Simulation summary

compound; space group; theory; result
iron aluminum boride (Fe4Al3B2); P4/mmm, #123; r²SCAN; "C11 381 GPa; C12 103 GPa; C13 85.5 GPa; C33 386 GPa; C44 139 GPa; C66 137 GPa"
silver niobium sulfide (Ag3NbS4); P-43m, #215; r2SCAN+rVV10; "C11 59.3 GPa; C12 10.5 GPa; C44 6.5 GPa"